DFT results

## α-cristobalite SiO₂(101) with a single-silanol density of 4.9 nm⁻², band of the symmetric N-C stretch of CH3 bonded to N (mixed with the torsion of OH bonded to Si; Si-O stretch of OH bonded to Si; the lower in wavenumber of 2 such; one mode per cell) at the reacting site after the step O-H* + SiMe2(NMe2)2 → O-SiMe(NMe2)2* + CH4, simulation cell of 1.6 nm²
r2SCAN+rVV10 results
remark: not checked against measurements; the product may have lower forms
infrared intensity (per cell, field normal to the surface): 12 km/mol